formula	space group	case	method	remark	result
ordered AlAs₀.₅Sb₀.₅	P4̄m2	-	HSE06@PBE	-	computed VBM–CBM gap 1.31 eV
ordered CuGa₀.₅Al₀.₅O₂	P3̄m1	-	SevenNet-0 (machine-learned potential)	-	elastic stiffness constant C44 24.16 GPa; Poisson's ratio (Hill) 0.345; longitudinal sound velocity v_l (polycrystalline) 6.586 km/s; transverse sound velocity v_t of the polycrystalline aggregate 3.203 km/s; elastic Debye temperature θ_D 484.8 K
V₆GaSn	Pm3̄	spin-restricted	GGA-PBEsol	-	electronic density of states near the Fermi level (within about 0.2 eV) 1.772 states/eV per atom; relative energy vs. FM start 3.10 meV per V atom
Mg2ZnO3	P-3m1	-1.5% uniaxial strain along [0001]	r²SCAN	-	static relative permittivity 13.0
HfReS₂Se₂	P6̄m2	-	PBE+D3(BJ)	-	a 3.424 Å; c 12.15 Å; crystallographic density D_x 7.900 g/cm³; mean distance to the closest neighbouring atom 2.531 Å; shortest center-to-vertex distance in the Se coordination polyhedron 2.635 Å; maximum first-shell bond length around selenium 2.635 Å
LaAgOS	P4/nmm	-	LDA	-	computed VBM–CBM gap 1.26 eV
TiTaCo₆	P4/mmm	(100)-plane biaxial strain: +1.5%	GGA-PBE	-	net magnetization 0.55 μB/atom
ordered In₀.₂Ga₀.₄Al₀.₄P	R3m	(112̄0)-plane biaxial strain: -1.5%	GGA-PBEsol	-	a 3.880 Å; c 47.36 Å; crystallographic density D_x 3.691 g/cm³; mean distance to the closest neighbouring atom 2.352 Å; shortest center-to-vertex distance in the P coordination polyhedron 2.328 Å; maximum first-shell bond length around phosphorus 2.508 Å
Sr₂HfSnO₆	P4/m	+1.6% [100] uniaxial strain	GGA-PBEsol	-	m_h* (harmonic average over directions) 1.145 m₀
ordered Ba₀.₅Ca₀.₅ZrO₃	P4/mmm	initialized in form 1 of P4/mmm	HSE06@PBE	-	computed VBM–CBM gap 5.14 eV
ordered GaTe₀.₂₅Se₀.₃₇₅S₀.₃₇₅	Cm	-	r2SCAN+D3(BJ)	-	E_form -0.63 eV per atom
ordered PbSn₂S₀.₅Se₂.₅	Cm	-1.5% [001] uniaxial strain	r²SCAN	doubtful: the gap is so narrow that the bands may be crossed or inverted	computed minimum direct energy gap 0.083 eV